Computed values

ωB97X-D3(BJ) run on gaseous SrH2⁻, doublet, anion of: strontium dihydride finished: r(Sr-H) (center to ligand) = 2.263 Å, H–Sr–H valence angle = 116 °